DFT results

We ran PET-OMAD-S (machine-learned potential) on the (010) surface of Rh3Zn2Al in Cmmm (6.3 Å film) and found that its surface energy is 2.1 J m⁻².
When the (100) surface of YGeS in I4/mmm (5.6 Å film) is calculated with PET-OMat-S (machine-learned potential), the surface energy is 1.0 J m⁻².
We ran r²SCAN+rVV10 on a (001)-oriented surface of TiTa₂Ge₃Si₃ in C2 (t_film = 6.7 Å) (remark: doubtful: it includes the strain energy of another functional's geometry) and found that its surface energy is 2.5 J m⁻².
We ran r²SCAN+SOC on the (11-20) surface of Hf2CBi in P63/mmc (8.5 Å film) (remark: doubtful: it includes the strain energy of another functional's geometry) and found that its surface energy is 1.6 J m⁻².